DFT results

Crystal & Space group & System & Theory & Result \\
\hline
AlB2-type CrB$_2$ & - & under biaxial strain of -1.5% in the (0001) plane & DFT-LDA & net spin moment 0.10 μ_B/atom \\
TiWNi2Si2 & P21/m & at 7.5 GPa & LAK & D(E) averaged from about 0.4 eV below to about 0.4 eV above E$_F$ 0.567 states/eV per atom \\